First-principles data

AlN (P63mc), cleavage through a sheet of Sc on Al sites in the (10-10) plane, wurtzite structure, 1.62 Sc per nm² or 1 per 4 primitive cells of the plane, neutral cell, cut between atomic planes 1.79 Å apart, with Al and N outermost on both sides
functional: r2SCAN+rVV10 on r2SCAN geometries
remark: not checked against measurements
change in rigid work of separation per Sc atom relative to the pure crystal: -0.91 eV
rigid-block cohesive strength estimated at the separation of maximum traction in r2SCAN: 43.3 GPa
peak traction change Δσ_max/σ_max,0 relative to the pure crystal (estimated at the r²SCAN peak opening): -4.5 %

Al (Fm-3m), cleavage through a sheet of Sc on Al sites in the (111) plane, 3.63 Sc per nm² or 1 per 4 primitive cells of the plane, neutral cell, cut between atomic planes 2.30 Å apart
functional: r²SCAN
remark: not checked against measurements
change in rigid work of separation per Sc atom relative to the pure crystal: 0.07 eV
theoretical cohesive strength for rigid-block separation: 13.5 GPa
peak traction change Δσ_max/σ_max,0 relative to the pure crystal: -0.8 %